Pb2AlTaO6 (space group P4/mmm), Nb substitutional on Ta, 1 out of 4
functional: GGA-PBE
remark: doubtful
substitution energy E_sub: 0.60 eV

LaNi2As2 (space group Cmme), Cr substitutional on Ni (4-fold site), 1 out of 12
functional: MACE-MPA-0 (machine-learned potential)
substitution energy E_sub: 0.87 eV

Ni2CuSn (space group Amm2), Pb substituting for Sn (site 1 of 2), 1 in 8
functional: GGA-PBEsol
remark: doubtful: it includes the strain energy of another functional's geometry
substitution energy E_sub: 1.25 eV

Ni3Al5 (space group C2/m), Cd substitutional on Al (next to 7 Al and 5 Ni), 1 out of 20
functional: GGA-PBE
remark: doubtful: it includes the strain energy of another functional's geometry
substitution energy E_sub: 1.32 eV

MoW2N3 (space group R32), C substituting for N, 1 in 12
functional: PET-MAD-S 1.6 (machine-learned potential)
substitution energy E_sub: 0.01 eV

HfSiN2O (space group P21), Ga substitutional on Si, 1 out of 6
functional: r2SCAN+D3(BJ)
remark: doubtful: it includes the strain energy of another functional's geometry
substitution energy E_sub: 4.39 eV

ordered Zn0.25Cd0.75O (space group P-43m), Al substitutional on Zn, 1 out of 4
functional: r2SCAN+D4
remark: doubtful: it includes the strain energy of another functional's geometry
substitution energy E_sub: -4.36 eV

4H-silicon carbide, P substitutional on C (site 1 of 2), 1 out of 16
functional: SCAN
remark: doubtful: it includes the strain energy of another functional's geometry
substitution energy E_sub: 3.05 eV

PbGe7 (space group Pmm2), Sb substitutional on Ge (site 4 of 5), 1 out of 28
functional: DFT-LDA
remark: doubtful: it includes the strain energy of another functional's geometry
substitution energy E_sub: 0.63 eV

ordered Ge0.625Si0.375 (space group R3m), B substitutional on Si (site 1 of 3), 1 out of 12
functional: GGA-PBEsol
remark: doubtful
substitution energy E_sub: 0.94 eV

ZnIn2S4 (space group P63mc), Cu substituting for Zn, 1 in 6
functional: PET-OMat-S (machine-learned potential)
remark: doubtful: it includes the strain energy of another functional's geometry
substitution energy E_sub: 1.73 eV

ordered W0.5Mo0.5Se2, Sb substitutional on Se (next to 2 Mo and 1 W) in a sheet, 1 out of 24
functional: MACE-MPA-0 (machine-learned potential)
substitution energy E_sub: 1.55 eV

ZrP2 (zirconium diphosphide) (space group Pnma), Nb substitutional on Zr, 1 out of 8
functional: TPSS
remark: doubtful: it includes the strain energy of another functional's geometry
substitution energy E_sub: 1.59 eV

In2AlP3 (space group P3m1), As substitutional on P (next to 4 In), 1 out of 12
functional: PET-MAD-S 1.6 (machine-learned potential)
substitution energy E_sub: 0.09 eV

ScInGa2N4 (space group Pm), C substitutional on N (site 4 of 4), 1 out of 16
functional: GGA-PBEsol
substitution energy E_sub: 3.67 eV

ordered TiCl1.5Br1.5, Ru substitutional on Ti in a sheet, 1 out of 8
functional: GGA-PBE
substitution energy E_sub: 3.53 eV

Sn3SeTe2 (space group P-3m1), N substitutional on Se, 1 out of 4
functional: MACE-MPA-0 (machine-learned potential)
substitution energy E_sub: 2.26 eV

ordered AlP0.75As0.25 (space group R3m), Te substitutional on P (site 2 of 3), 1 out of 12
functional: GGA-PBE
substitution energy E_sub: 1.49 eV

8H-ZnS (space group P63mc), Cl substituting for S (site 2 of 4), 1 in 24
functional: PBE+D3(BJ)
remark: doubtful: it includes the strain energy of another functional's geometry
substitution energy E_sub: 1.80 eV

ordered WSe1.25Te0.75 (space group P3m1), Sb substitutional on W (site 2 of 4), 1 out of 12
functional: DFT-LDA
remark: doubtful: it includes the strain energy of another functional's geometry
substitution energy E_sub: 3.67 eV

Bi2Sb2SeTe5, Sn substitutional on Sb in a sheet, 1 out of 4
functional: GGA-PBEsol
remark: doubtful
substitution energy E_sub: 0.06 eV

SnGeO4 (space group P-421m), Ag substituting for Sn, 1 in 4
functional: TPSS
remark: doubtful: it includes the strain energy of another functional's geometry
substitution energy E_sub: 6.76 eV

Be3CuO4 (space group Amm2), Cl substituting for O (next to 4 Be), 1 in 16
functional: r2SCAN meta-GGA
remark: doubtful: it includes the strain energy of another functional's geometry
substitution energy E_sub: 1.87 eV

ordered Ga0.5In0.5As (space group P3m1), Cd substitutional on In (site 1 of 2), 1 out of 8
functional: r2SCAN+D3(BJ)
substitution energy E_sub: 0.80 eV